DFT results

HSE06 on r²SCAN+rVV10 geometries gives La/Nb co-substituted Pca2₁ ZrO₂ (La on 6.25% of cation sites, Nb on 6.25% of cation sites) (coherent with the (001) plane of the polar phase at 0% biaxial strain, in its own most stable orientation, one SQS supercell (Zr₂₈La₂Nb₂O₆₄)) (remark: not checked against measurements) a calculated energy band gap (counting any defect levels) of 4.6 eV.

HSE06 on r²SCAN+rVV10 geometries gives perovskite-phase SrZrO₃ with Cd occupying 1 of the Sr sites in 8 formula units (stress-free, space group Pm) (remark: not checked against measurements) a calculated energy band gap of 5.3 eV.

HSE06 on r²SCAN+rVV10 geometries gives anatase TiO₂ co-doped with 2 Y and 1 Mo on Ti sites per 16 formula units (stress-free P1 structure, lowest-energy arrangement identified) (remark: not checked against measurements) a calculated energy band gap of 3.4 eV.

HSE06 on r²SCAN+rVV10 geometries gives rocksalt-structured Al₀.₆₇Sc₀.₃₃N with 2.08% of its cation sites taken by Zn and 2.08% by Hf (cell and ions relaxed to zero stress, single Al₃₀Sc₁₆HfZnN₄₈ SQS cell) (remark: this method missed its lab check) a calculated energy band gap (counting any defect levels) of 2.5 eV.

DFT-LDA gives a heterobilayer of ZrSSe over GaSe, AbbA BcA stacked, with the ZrSSe layer's Se, Zr and S planes in that order going up (stacking written from the bottom layer up, anion sites capitalized, lattice mismatch fully accommodated by strain) (remark: not checked against measurements) a calculated energy band gap of 0.5 eV.

r²SCAN+rVV10 predicts that lithium-doped Hf₀.₅Zr₀.₅O₂ in the polar Pca2_1 phase, Li on 6.25% of cation sites with compensating V_O on 4.69% of O sites (cell and ions relaxed to zero stress, single Hf₁₅Zr₁₅Li₂O₆₁ SQS cell) (remark: not checked against measurements; the polar phase is strongly distorted) has a calculated energy band gap (counting any defect levels) of 4.4 eV.

DFT-LDA gives perovskite BaTiO3 with 1 La for Ba and 1 Li for Ba in 8 formula units (lowest arrangement found, stress-free, space group P4mm) (remark: not checked against measurements) a calculated energy band gap of 1.8 eV.

HSE06 on r²SCAN+rVV10 geometries gives wurtzite Al₀.₆₇Sc₀.₃₃N with 2.08% of the anions replaced by As (no applied stress, one quasirandom Al₃₂Sc₁₆N₄₇As supercell, lowest-energy route found for polarity inversion of 48 f.u., path unconstrained) a calculated energy band gap (at the transition state) of 3.5 eV.

DFT (PBEsol) predicts that GaN in the flat-layer P6_3/mmc-type hexagonal structure (planarity imposed), with Mg on 12.5% and Mo on 4.17% of cation sites (cell and ions relaxed to zero stress, single Ga₄₀Mg₆Mo₂N₄₈ SQS cell) (remark: the same calculation in HSE06 missed its lab check) has a calculated energy band gap (counting any defect levels) of 0.9 eV.

HSE06 on r²SCAN+rVV10 geometries gives monoclinic Hf₀.₇₅Zr₀.₂₅O₂, space group P21/c, doped with magnesium (6.25% of cation sites) and containing 3.12% compensating oxygen vacancies (cell and ions relaxed to zero stress, single Hf₂₃Zr₇Mg₂O₆₂ SQS cell) (remark: not checked against measurements) a calculated energy band gap (counting any defect levels) of 5.2 eV.

HSE06 on r²SCAN+rVV10 geometries predicts that Sn-substituted HfO₂ (monoclinic, P21/c) with a Sn cation fraction of 6.25% (coherent with the (001) plane of the polar phase at 0% biaxial strain, in its own most stable orientation, one SQS supercell (Hf₃₀Sn₂O₆₄)) (remark: not checked against measurements) has a calculated energy band gap (counting any defect levels) of 5.5 eV.

DFT (PBEsol) predicts that Ca-Ti co-doped wurtzite AlN with 8.33% Ca and 8.33% Ti on the cation sites ((0001) film, in-plane biaxial strain -2%, a single quasi-random Al₄₀Ca₄Ti₄N₄₈ configuration) (remark: the same calculation in HSE06 missed its lab check) has a calculated energy band gap (counting any defect levels) of 1.7 eV.

DFT-LDA predicts that HfSSe (S-Hf-Se upward) on ZrS₂, AbC BaC stacked heterobilayer (stacking written from the bottom layer up, anion sites capitalized, lattice mismatch fully accommodated by strain) (remark: not checked against measurements) has a calculated energy band gap of 0.2 eV.

HSE06 on r²SCAN+rVV10 geometries predicts that Y-doped antipolar orthorhombic Pbca ZrO₂ with 12.5% Y on the cation sites and 3.12% charge-compensating O vacancies on the O sites (coherent with the (001) plane of the polar phase at +2% biaxial strain, in its own most stable orientation, one SQS supercell (Zr₂₈Y₄O₆₂)) (remark: not checked against measurements) has a calculated energy band gap (counting any defect levels) of 5.2 eV.

HSE06 on r²SCAN+rVV10 geometries predicts that Sc/P co-substituted Pca2₁ Hf₀.₅Zr₀.₅O₂ (Sc on 9.38% of cation sites, P on 9.38% of cation sites) (cell and ions relaxed to zero stress, single Hf₁₃Zr₁₃Sc₃P₃O₆₄ SQS cell) (remark: not checked against measurements) has a calculated energy band gap (counting any defect levels) of 5.4 eV.

DFT-LDA predicts that perovskite BaTiO₃ with 1 substitutional W_Ti and 1 V_Ba in 8 formula units (lowest-energy config. found, stress = 0, SG R3m) (remark: not checked against measurements) has a calculated energy band gap of 1.7 eV.